Compound, Symmetry, Functional, Result
ZnTaO3, P-1, r2SCAN shifted to the HSE06 gap, refractive index at long wavelengths 2.26; electronic permittivity 5.11; refractive index at 589 nm 2.40; birefringence at long wavelengths 0.286; birefringence at 589 nm 0.400; Abbe number 9.2
Y-Sc-Pd compound Y3ScPd4, "Pmmm, #47", r2SCAN meta-GGA, mean Bader basin volume (Y) 15.3 Å³; mean Bader basin volume (Sc) 11.5 Å³; mean Bader basin volume (Pd) 26.7 Å³
TbAsS, Pnma, r2SCAN meta-GGA, sunlight absorbed by an opaque piece 55 %; daylight through a 10 nm film 36 %; width of hyperbolic range 0.00 eV; mean interband ε2 from 800 to 2500 nm 19
Ni2PtS6, C2/m, HSE06 hybrid DFT, computed band gap 0.57 eV